Simulation summary

crystal; system; functional; remark; energy relative to the polar Pca21 phase [meV per formula unit]
Hf0.5Zr0.5O2 in the orthorhombic Pbcn structure with 3.12% Ce substitution on the cation sublattice; stress-free, one quasi-random Zr16Hf15CeO64 cell; r2SCAN; not checked against measurements; 47.0